Calculated properties

When the gas-phase dissociative ionization e⁻ + Ir(acac)(CO) → Ir(acac)⁺ + CO + 2 e⁻ (acac: acetylacetonato) is calculated with B2GP-PLYP-D3(BJ)//ωB97X-D3(BJ) (remark: not checked against measurements), the reaction threshold energy from thermochemistry at 0 K is 10.20 eV. When electron-impact ion-pair formation from gas-phase Ta(O)H giving TaH⁺ and O⁻ is calculated with PBE0-D3(BJ)//ωB97X-D3(BJ) (remark: not checked against measurements; a ground state's spin is unsure), the reaction threshold energy from thermochemistry at 0 K is 13.83 eV.